{"formula": "SnAg2BaS4", "sg": "#23", "case": "free carriers (electrons)", "xc": "HSE06 + spin-orbit coupling", "Seebeck coefficient (1e+18 cm⁻³ doping, 300 K) [μV/K]": -347, "Seebeck coefficient (1e+19 cm⁻³ doping, 300 K) [μV/K]": -163, "Seebeck coefficient (1e+20 cm⁻³ doping, 300 K) [μV/K]": -46}
{"formula": "Rb2PtAs2", "sg": "Cmcm", "case": "holes", "xc": "r2SCAN + spin-orbit coupling", "remark": "The undoped crystal's own electrons and holes change the coefficient by 10 μV/K or more up to 10¹⁹ per cm³ at 600 K and up to 10²⁰ at 900 K, and the second set's often at heavier doping and lower temperature too. Those values, of which some even have their sign reversed, hang on the gap, and on giving electrons and holes the same relaxation time. r2SCAN usually makes a gap too narrow. HSE06 gives these bands a gap of 1.15 eV", "Seebeck coefficient (1e+18 cm⁻³ doping, 300 K) [μV/K]": 649, "Seebeck coefficient (1e+19 cm⁻³ doping, 300 K) [μV/K]": 451, "Seebeck coefficient (1e+20 cm⁻³ doping, 300 K) [μV/K]": 250, "Seebeck coefficient (1e+21 cm⁻³ doping, 300 K) [μV/K]": 38}
{"formula": "Ba3In2O5F2", "sg": "I4/mmm", "case": "electrons", "xc": "r2SCAN + spin-orbit coupling", "Seebeck coefficient (1e+18 cm⁻³ doping, 300 K) [μV/K]": -381, "Seebeck coefficient (1e+19 cm⁻³ doping, 300 K) [μV/K]": -194, "Seebeck coefficient (1e+20 cm⁻³ doping, 300 K) [μV/K]": -63}
{"formula": "Ga2Se3", "sg": "I41md", "case": "holes", "xc": "HSE06 + spin-orbit coupling", "Seebeck coefficient (1e+18 cm⁻³ doping, 300 K) [μV/K]": 438, "Seebeck coefficient (1e+19 cm⁻³ doping, 300 K) [μV/K]": 250, "Seebeck coefficient (1e+20 cm⁻³ doping, 300 K) [μV/K]": 117, "Seebeck coefficient (1e+21 cm⁻³ doping, 300 K) [μV/K]": 52}
{"formula": "C8H8BF2LiN2O4", "sg": "#11", "case": "valence-band holes", "xc": "r2SCAN + spin-orbit coupling", "remark": "The holes are so heavy that they may hop rather than move in bands, which the calculation assumes", "Seebeck coefficient (1e+18 cm⁻³ doping, 300 K) [μV/K]": 767, "Seebeck coefficient (1e+19 cm⁻³ doping, 300 K) [μV/K]": 569, "Seebeck coefficient (1e+20 cm⁻³ doping, 300 K) [μV/K]": 370, "Seebeck coefficient (1e+21 cm⁻³ doping, 300 K) [μV/K]": 166}
{"formula": "CuAg2PTe4", "sg": "#82", "case": "valence-band holes", "xc": "r2SCAN + spin-orbit coupling", "remark": "The undoped crystal's own electrons and holes change the coefficient by 10 μV/K or more up to 10¹⁹ per cm³ at 300 K, up to 10²⁰ at 600 K and up to 10²⁰ at 900 K, and the second set's often at heavier doping and lower temperature too. Those values hang on the overlap, and on giving electrons and holes the same relaxation time. r2SCAN can close a real gap. HSE06 gives these bands a gap of 0.37 eV", "Seebeck coefficient (1e+18 cm⁻³ doping, 300 K) [μV/K]": 3, "Seebeck coefficient (1e+19 cm⁻³ doping, 300 K) [μV/K]": 38, "Seebeck coefficient (1e+20 cm⁻³ doping, 300 K) [μV/K]": 79, "Seebeck coefficient (1e+21 cm⁻³ doping, 300 K) [μV/K]": 40}
{"formula": "CuBaAs", "sg": "#187", "case": "free carriers (electrons)", "xc": "HSE06 + spin-orbit coupling", "Seebeck coefficient (1e+18 cm⁻³ doping, 300 K) [μV/K]": -752, "Seebeck coefficient (1e+19 cm⁻³ doping, 300 K) [μV/K]": -554, "Seebeck coefficient (1e+20 cm⁻³ doping, 300 K) [μV/K]": -356, "Seebeck coefficient (1e+21 cm⁻³ doping, 300 K) [μV/K]": -163}
{"formula": "PbCN2", "sg": "#62", "case": "free carriers (electrons)", "xc": "r2SCAN + spin-orbit coupling", "Seebeck coefficient (1e+18 cm⁻³ doping, 300 K) [μV/K]": -494, "Seebeck coefficient (1e+19 cm⁻³ doping, 300 K) [μV/K]": -299, "Seebeck coefficient (1e+20 cm⁻³ doping, 300 K) [μV/K]": -124, "Seebeck coefficient (1e+21 cm⁻³ doping, 300 K) [μV/K]": -27}